When the hexagonal RuCu(11-20) surface [P-6m2, hexagonal] (t_film = 7.8 Å) is calculated with DFT-PBEsol, the surface energy per unit area is 2.43 J m-2.
We ran DFT-PBEsol on the (10-10) surface of Mg3Y3Au2Ga [P-62m] (6.6 Å film) and found that its surface energy per unit area is 1.34 J m-2.
We ran MACE-MPA-0 (machine-learned potential) on the tetragonal Zr₄Cu₃(101) surface [I4/mmm, tetragonal] (t_film = 12.7 Å) and found that its surface energy per unit area is 1.81 J m-2.
We ran rSCAN on the (0001) surface of C40 CrSi2 [P6222] (12.6 Å film) (remark: doubtful: it includes the strain energy of another functional's geometry) and found that its surface energy per unit area is 1.97 J m-2.
We ran r2SCAN+rVV10 on the monoclinic Y₂IrNi(010) surface [P2₁/m, monoclinic] (t_film = 4.1 Å) and found that its surface energy per unit area is 1.64 J m-2.
When the orthorhombic Sc₃As₂S(010) surface [Immm, orthorhombic] (t_film = 8.0 Å) is calculated with DFT-HSE06 (remark: doubtful: it includes the strain energy of another functional's geometry), the surface energy per unit area is 0.68 J m-2.
When the (100) surface of BaCoAuP [P4/nmm] (7.6 Å film) is calculated with BEEF-vdW (remark: doubtful: it includes the strain energy of another functional's geometry), the surface energy per unit area is 0.74 J m-2.
We ran DFT-HSE06 on the monoclinic TiAl₆(100) surface [C2/m, monoclinic] (t_film = 14.2 Å) (remark: doubtful: it includes the strain energy of another functional's geometry) and found that its surface energy per unit area is 0.93 J m-2.